Task: estimate the TASK result for missing As atom near the interface of a HfO₂ film on GaAs(110) (GaAs side of interface 1 (upper (110) face, against HfO₂), 3.1 Å deep, coordinated by 4 Ga) (remark: one site in one model; the defect moves or rebonds away from this site; the same calculation in HSE06 missed its lab check).
Answer: +1/-1 CTL relative to the GaAs VBM 0.52 eV

Task: estimate the TASK result for an As dangling bond (backed by two Ga and one As) with Se in place of the As near the interface of Al2O3 on As-terminated GaAs(001) (1.2 Å inside GaAs from interface 2, where its bottom As-terminated (001) surface meets Al₂O₃) (remark: one site in one model; the same calculation in HSE06 missed its lab check).
Answer: 0/-1 CTL relative to the GaAs VBM 0.81 eV and -1/-2 CTL relative to the GaAs VBM 1.07 eV